First-principles data

formula & space group & theory & result \\
\hline
Li3TaZn2As4 & I-42m & HSEsol & total magnetic moment per atom 0.00 μB/atom \\
RuYZr & Pnma & DFT-PBEsol & enthalpy of formation -0.36 eV/atom \\